* Sc2Se3 in Fddd, (001) surface, 11.4 Å film: N12 electron affinity 3.95 eV
* Hg2CuRh3Mg15 in C2/m, #12: HSE06 volume 19.9 Å³ per atom